Calculated properties

Compound & Space group & Theory & Result \\
\hline
CsLiCl2 & P3221 & HSE06 & calculated minimum direct energy gap 6.59 eV \\
CsSnI3 & P4/mbm & r2SCAN+rVV10 & net magnetization 0.00 μB/atom \\